With HSE06, we obtain for Si on Ga's site with added H near the interface of Si3N4 on the polar faces of Al0.25Ga0.75N (in the Al₀.₂₅Ga₀.₇₅N layer, 3.2 Å from its metal-polar (0001) boundary with Si₃N₄ (interface 1)) (remark: one site in one model; the passivant doesn't stay bonded at the defect) a net spin magnetic moment in charge state +2 of 0.00 Bohr magnetons.

Calculations on a Si dangling bond (backed by three Si, a centre of the Pb family) with Sb in place of the Si near the interface of Si₄O₅N₂ on a Si(001) substrate (at a depth of 0.9 Å in the Si from interface 1) with HSE06 (remark: one site in one model) yield a net spin magnetic moment in charge state 0 of 0.00 Bohr magnetons, a closest-neighbor bond length of the Sb atom, to Si, charge state 0 of 2.507 Å and a partial charge of the antimony atom from intrinsic atomic orbitals, charge state 0 of -0.05 e.

With HSE06, we obtain for an unbroken Ge-Si bond near the SiO₂-on-Ge(001) interface (layer: amorphous SiO₂, distance from interface 2: 0.2 Å, bonded atoms: 2 Ge + 1 O + 1 Si) (remark: one site in one model) a net spin magnetic moment in charge state 0 of 0.00 Bohr magnetons and a shortest distance across the site, Ge-Si (charge state 0) of 2.38 Å.

Calculations on an N dangling bond (backed by two Si) with added F near the interface of Si3N4 on the polar faces of GaN (5.4 Å into the amorphous Si3N4 from interface 1, the Ga face, (0001), of GaN against Si3N4) with HSE06 (remark: one site in one model; the passivant doesn't stay bonded at the defect; the defect moves or rebonds away from this site) yield a net spin magnetic moment in charge state -2 of 0.00 Bohr magnetons, a closest-neighbor bond length of the F atom, to Si, charge state -2 of 1.579 Å and a partial charge of the fluorine atom from intrinsic atomic orbitals, charge state -2 of -0.54 e.

With HSE06, we obtain for Al on Hf's site near the interface of monoclinic HfO2(001) on amorphous SiO2 (0.6 Å into the monoclinic HfO2 from interface 2, at a site bonded to 7 O) (remark: one site in one model) a net spin magnetic moment in charge state -1 of 0.00 Bohr magnetons, a closest-neighbor bond length of the Al atom, to O, charge state -1 of 1.709 Å and a partial charge of the aluminum atom from intrinsic atomic orbitals, charge state -1 of 1.32 e.

With HSE06, we obtain for Cu_Ga defect near the interface between amorphous Al₂O₃ and the amorphous InGa₃Zn₂O₈ beneath it (within a-InGa₃Zn₂O₈, 0.4 Å beyond interface 1, first shell of 4 O) (remark: one site in one model) a net spin magnetic moment in charge state 0 of 0.00 Bohr magnetons, a closest-neighbor bond length of the Cu atom, to O, charge state 0 of 1.801 Å and a partial charge of the copper atom from intrinsic atomic orbitals, charge state 0 of 1.45 e.

Calculations on a near-interface Ga vacancy with 3 added H in an amorphous Al₂O₃/amorphous InGaZnO₄ stack (2.2 Å deep in a-InGaZnO₄, measured from interface 1) with HSE06 (remark: one site in one model) yield a net spin magnetic moment in charge state +2 of 0.00 Bohr magnetons.

Calculations on interstitial H near the orthorhombic Hf₀.₅Zr₀.₅O₂(100)/amorphous SiO₂ interface (6.2 Å on the Hf₀.₅Zr₀.₅O₂ (orthorhombic) side of interface 2, bonded to 1 oxygen at charge +1 but to 1 hafnium and 1 zirconium at charge -1) with HSE06 (remark: one site in one model) yield a net spin magnetic moment in charge state -1 of 0.00 Bohr magnetons, a closest-neighbor bond length of the H atom, to Zr, charge state -1 of 1.942 Å and a partial charge of the hydrogen atom from intrinsic atomic orbitals, charge state -1 of -0.22 e.

Calculations on the nitrogen vacancy with an added hydrogen atom near the interface of Al₂SiO₅ deposited on GaN(0001) (1.5 Å from the Al₂SiO₅/Ga-face GaN(0001) interface (interface 1), on the GaN side) with HSE06 (remark: one site in one model; the passivant doesn't stay bonded at the defect) yield a net spin magnetic moment in charge state +1 of 1 Bohr magnetons, a closest-neighbor bond length of the H atom, to N, charge state +1 of 1.018 Å, a partial charge of the hydrogen atom from intrinsic atomic orbitals, charge state +1 of 0.28 e and a highest Hirshfeld atomic spin density, on Ga, q = +1 of 0.33 Bohr magnetons.

Calculations on Si on C's site near the interface of nitrided SiO2 on 4H-SiC(11-20) (5.3 Å into the 4H-SiC from interface 2, at a site bonded to 4 Si) with HSE06 (remark: one site in one model) yield a net spin magnetic moment in charge state +1 of 1 Bohr magnetons, a nearest-neighbor distance of the Si atom, to Si, charge state +1 of 2.164 Å, a partial charge of the silicon atom from intrinsic atomic orbitals, charge state +1 of -0.12 e and a highest Hirshfeld atomic spin density, on Si, q = +1 of 0.23 Bohr magnetons.

With HSE06, we obtain for Si on Al's site near the interface of Al2O3 on Si(001) (interface 2 (bottom Si(001) face against a-Al₂O₃), d = 7.1 Å into the Al₂O₃, site bonded to 5 O atoms) (remark: one site in one model) a net spin magnetic moment in charge state +1 of 0.00 Bohr magnetons, a closest-neighbor bond length of the Si atom, to O, charge state +1 of 1.567 Å and a partial charge of the silicon atom from intrinsic atomic orbitals, charge state +1 of 1.77 e.

Calculations on Al on In's site with added F near the interface of amorphous HfO2 on amorphous In2O3 (3.0 Å into the amorphous In2O3 from interface 1) with HSE06 (remark: one site in one model) yield a net spin magnetic moment in charge state +1 of 0.00 Bohr magnetons.

Calculations on a near-interface Ge dangling bond (back-bonds to 2 Ge, 1 O) with its Ge replaced by Al, GeO₂ on Ge(001) (at a depth of 0.8 Å in the Ge from interface 1) with HSE06 (remark: one site in one model; the defect moves or rebonds away from this site) yield a net spin magnetic moment in charge state -2 of 0.00 Bohr magnetons, a closest-neighbor bond length of the Al atom, to O, charge state -2 of 1.713 Å and a partial charge of the aluminum atom from intrinsic atomic orbitals, charge state -2 of 0.90 e.

With HSE06, we obtain for V_N defect in the interface region of Si₂N₂O on Si(001) (within a-Si₂N₂O, 4.3 Å beyond interface 1, first shell of 3 Si) (remark: one site in one model) a net spin magnetic moment in charge state +1 of 0.00 Bohr magnetons and a d_min(Si–Si) across the vacancy, q = +1 of 2.35 Å.

With HSE06, we obtain for N_O defect near the interface between amorphous HfO₂ and the amorphous InGaZn₄O₇ beneath it (interface 2, depth 2.9 Å into a-InGaZn₄O₇, CN(Ga) = 1, CN(Zn) = 3) (remark: one site in one model; its depth differs with its charge) a net spin magnetic moment in charge state +2 of 1 Bohr magnetons, a closest-neighbor bond length of the N atom, to O, charge state +2 of 1.335 Å, a partial charge of the nitrogen atom from intrinsic atomic orbitals, charge state +2 of -0.70 e and a highest Hirshfeld atomic spin density, on N, q = +2 of 0.61 Bohr magnetons.

Calculations on an N vacancy near the interface of SiO2 on Si3N4 (model 2) (4.9 Å into the amorphous Si3N4 from interface 2, at a site bonded to 3 Si) with HSE06 (remark: one site in one model) yield a net spin magnetic moment in charge state -2 of 1 Bohr magnetons, a d_min(Si–Si) across the vacancy, q = -2 of 2.38 Å and a highest Hirshfeld atomic spin density, on Si, q = -2 of 0.32 Bohr magnetons.

With HSE06, we obtain for N substituting for O near the SiO₂/GaN interfaces on both polar faces (1.3 Å into amorphous SiO₂ from interface 1 (Ga face, (0001), of GaN), site bonded to 1 Ga + 1 Si) (remark: one site in one model) a net spin magnetic moment in charge state +2 of 1 Bohr magnetons, a nearest-neighbor distance of the N atom, to N, charge state +2 of 1.150 Å, a partial charge of the nitrogen atom from intrinsic atomic orbitals, charge state +2 of -0.07 e and a highest Hirshfeld atomic spin density, on N, q = +2 of 0.36 Bohr magnetons.

With HSE06, we obtain for interstitial H atom in the vicinity of the a-La₂O₃/a-SiO₂ interface (interface 1, depth 5.5 Å into a-La₂O₃, CN(La) = 1 and CN(O) = 1 for charge +2, CN(La) = 4 for charge -1) (remark: one site in one model; its depth differs with its charge) a net spin magnetic moment in charge state +1 of 0.00 Bohr magnetons, a closest-neighbor bond length of the H atom, to O, charge state +1 of 0.982 Å and a partial charge of the hydrogen atom from intrinsic atomic orbitals, charge state +1 of 0.36 e.

Calculations on an N vacancy in the interfacial region of pseudomorphic Al₀.₅Ga₀.₅N on GaN(0001) (0.9 Å deep in GaN from interface 2, the N-polar (000-1) face of GaN in contact with Al₀.₅Ga₀.₅N, coordinated by 1 Al and 3 Ga) with HSE06 (remark: one site in one model) yield a net spin magnetic moment in charge state +2 of 1 Bohr magnetons, a d_min(Ga–Ga) across the vacancy, q = +2 of 3.48 Å and a highest Hirshfeld atomic spin density, on Ga, q = +2 of 0.17 Bohr magnetons.

Calculations on Zn on Si's site near the interface of amorphous SiO₂ on amorphous InGaZnO₄ (model 2) (within a-SiO₂, 0.9 Å beyond interface 2, first shell of 4 O) with HSE06 (remark: one site in one model) yield a net spin magnetic moment in charge state -2 of 0.00 Bohr magnetons, a closest-neighbor bond length of the Zn atom, to O, charge state -2 of 1.862 Å and a partial charge of the zinc atom from intrinsic atomic orbitals, charge state -2 of 1.52 e.

Calculations on C_O-H complex near the a-HfO₂/a-InGa₃Zn₂O₈ interface (1.9 Å deep in a-InGa₃Zn₂O₈, measured from interface 1) with HSE06 (remark: one site in one model; its depth differs with its charge) yield a net spin magnetic moment in charge state +3 of 0.00 Bohr magnetons.

With HSE06+D3(BJ), we obtain for interstitial H near the interface of amorphous SiO2 on monolayer MoS2 (0.4 Å into the monolayer MoS2 from interface 2, bonded to 1 O at charge +1, bonded to 1 S at charge -1) (remark: one site in one model) a net spin magnetic moment in charge state 0 of 1 Bohr magnetons, a closest-neighbor bond length of the H atom, to S, charge state 0 of 1.376 Å, a partial charge of the hydrogen atom from intrinsic atomic orbitals, charge state 0 of 0.10 e and a highest Hirshfeld atomic spin density, on Mo, q = 0 of 0.68 Bohr magnetons.

With HSE06, we obtain for an As vacancy near the interface of pseudomorphic In0.5Al0.5As on In0.5Ga0.5As(001) (5.1 Å into the In0.5Al0.5As from interface 1, at a site bonded to 2 Al + 2 In) (remark: one site in one model) a net spin magnetic moment in charge state -1 of 0.00 Bohr magnetons and a minimum Al-In distance across the vacancy (q = -1) of 2.93 Å.

Calculations on an As dangling bond (backed by three Ga) with added Cl near the interface of HfO2 on GaAs(110) (1.1 Å into the GaAs from interface 2, the lower (110) face of GaAs against HfO2) with HSE06 (remark: one site in one model; the passivant doesn't stay bonded at the defect; the defect moves or rebonds away from this site; its depth differs with its charge) yield a net spin magnetic moment in charge state -2 of 0.00 Bohr magnetons, a closest-neighbor bond length of the Cl atom, to Hf, charge state -2 of 2.561 Å and a partial charge of the chlorine atom from intrinsic atomic orbitals, charge state -2 of -0.30 e.

With HSE06, we obtain for interstitial O atom in the vicinity of the a-HfO₂/a-Al₂O₃ interface (depth 3.2 Å in a-HfO₂ from interface 2, q = +2: 1 Al, 1 Hf and 1 O neighbours, q = -2: 1 Al and 2 Hf neighbours) (remark: one site in one model; its depth differs with its charge) a net spin magnetic moment in charge state +2 of 0.00 Bohr magnetons, a nearest-neighbor distance of the O atom, to O, charge state +2 of 1.409 Å and a partial charge of the oxygen atom from intrinsic atomic orbitals, charge state +2 of -0.43 e.

Calculations on an O vacancy with added N near the interface of orthorhombic Hf0.5Zr0.5O2(100) on amorphous Al2O3 (0.0 Å into the amorphous Al2O3 from interface 1) with HSE06 (remark: one site in one model) yield a net spin magnetic moment in charge state +4 of 1 Bohr magnetons, a closest-neighbor bond length of the N atom, to O, charge state +4 of 1.327 Å, a partial charge of the nitrogen atom from intrinsic atomic orbitals, charge state +4 of 0.10 e and a highest Hirshfeld atomic spin density, on N, q = +4 of 0.51 Bohr magnetons.

With HSE06, we obtain for Se_N at an interfacial N dangling bond with three Al back-bonds in Al₂O₃/Al₀.₂₅Ga₀.₇₅N(0001) (1.3 Å from the Al₂O₃/N-face Al₀.₂₅Ga₀.₇₅N(000-1) interface (interface 2), on the Al₀.₂₅Ga₀.₇₅N side) (remark: one site in one model) a net spin magnetic moment in charge state +1 of 1 Bohr magnetons, a closest-neighbor bond length of the Se atom, to Al, charge state +1 of 2.316 Å, a partial charge of the selenium atom from intrinsic atomic orbitals, charge state +1 of -0.18 e and a highest Hirshfeld atomic spin density, on N, q = +1 of 0.71 Bohr magnetons.

With HSE06, we obtain for a Si dangling bond (backed by two O and one Si) with B in place of the Si near the interface of SiO2 on Si(001) (model 2) (0.9 Å deep in a-SiO₂, measured from interface 1) (remark: one site in one model) a net spin magnetic moment in charge state 0 of 0.00 Bohr magnetons, a closest-neighbor bond length of the B atom, to O, charge state 0 of 1.364 Å and a partial charge of the boron atom from intrinsic atomic orbitals, charge state 0 of 0.43 e.

With HSE06, we obtain for W on Mo's site beside an adatom of H in free-standing monolayer 2H-MoTe2 (remark: the same atoms are lower as another defect; such sites, shapes and spins missed their lab check) a total magnetic moment (spin only) in charge state -1 of 0.0 Bohr magnetons, a d_min(W–Te) in charge state -1 of 2.71 Å, a W Bader charge, charge state -1 of 0.72 e, a d_min(H–Te) in charge state -1 of 1.86 Å, a H height above the top atomic layer in charge state -1 of 1.18 Å and a H Bader charge, charge state -1 of -0.32 e.

Calculations on one S atom on free-standing monolayer h-BN with a single B vacancy (at the transition state for passing through) with r2SCAN+rVV10 yield a net magnetic moment of 1 Bohr magnetons.

Calculations on interstitial H inside the layer in free-standing monolayer 1T-HfSe2 with HSE06 (remark: the same atoms are lower as another defect; such sites, shapes and spins missed their lab check) yield a total magnetic moment (spin only) in charge state -1 of 0.0 Bohr magnetons, a d_min(H–Hf) in charge state -1 of 2.06 Å and a H Bader charge, charge state -1 of -0.53 e.

Calculations on an O vacancy near the interface of HfO2/SiO2 on Si0.75Ge0.25(001) strained to Si (2.5 Å into the amorphous SiO2 from interface 1, the upper (001) face of Si0.75Ge0.25 against SiO2, at a site bonded to 2 Si) with HSE06 (remark: one site in one model) yield a net spin magnetic moment in charge state 0 of 0.00 Bohr magnetons and a d_min(Si–Si) across the vacancy, q = 0 of 2.49 Å.